Calculated properties

[DFT-PBE] Zn3GeO4 (R3m) (remark: doubtful: the gap is so narrow that the bands may be inverted): effective mass of electrons = 0.16 m_e
[DFT-PBE] SnGe2C3 (Imm2) (remark: doubtful): effective mass of electrons = 0.31 m_e
[rev-vdW-DF2] Ge2Sc2Se5 (P-3m1): effective mass of electrons = 0.24 m_e
[DFT (LDA)] paraelectric SbSI, [010] axis strained uniaxially by +2.4%: effective mass of electrons = 0.29 m_e
[GFN1-xTB (tight binding)] SnSi11 (P-4m2) (remark: doubtful: the gap is so narrow that the bands may be inverted): effective mass of electrons = 0.36 m_e
[DFT-r2SCAN] MgGeO3 (R32), biaxial ε∥ = +1.6%, (11-20) plane: effective mass of electrons = 0.32 m_e
[DFT-PBEsol] HfSiO4 (P2), shear strain of +3% between the [001] and [010] directions: effective mass of electrons = 0.59 m_e
[DFT-r2SCAN] In4P2AsSb (C2) (remark: doubtful: the gap is so narrow that the bands may be inverted): effective mass of electrons = 0.02 m_e
[GLLB-SC] cubic GaAs, biaxial ε∥ = -1.6%, (001) plane: effective mass of electrons = 0.03 m_e; vs lab value: unstrained GaAs (zinc blende, F-43m): electron mass 0.067 m_e (0 K)
[DFT-PBEsol] Sc2BiAlO6 (P-6m2): effective mass of electrons = 0.68 m_e
[SCAN] ferroelectric LiNbO3 (R3c), -0.75% biaxial strain in the (0001) plane (remark: doubtful): effective mass of electrons = 1.10 m_e
[PBEsol+D3(BJ)] AlBN2 (P3m1), at 16 GPa: effective mass of electrons = 0.46 m_e